{"formula": "cyclo[CH(SiCl₃)CHCHCHCH](ads) → Cp(ads) + SiCl₃(ads) on C54-TiSi₂(131) with Si/Ti termination (a < b < c setting)", "xc": "rev-vdW-DF2", "length of the breaking Si-C bond in the transition state [Å]": 2.27, "rigid-slab imaginary frequency at the first-order saddle point, given as a positive number [cm⁻¹]": 149, "net Bader charge of the adsorbate at the transition state [e]": -0.93, "E_ZPE(TS) − E_ZPE(IS) [eV]": -0.02}